Calculated properties

crystal	symmetry	theory	hyperbolic bandwidth [eV]	mean imaginary dielectric constant ε₂ due to interband transitions at wavelengths of 800 to 2500 nm
Sr2CuAl	R3m	r2SCAN+rVV10	0.00	32
La3PTe2	C2/c	r2SCAN+rVV10	0.00	6.6
NiAu5Ga4	C2/m	DFT-r2SCAN	0.00	52
SrAgZn	Imm2	DFT-r2SCAN	0.00	32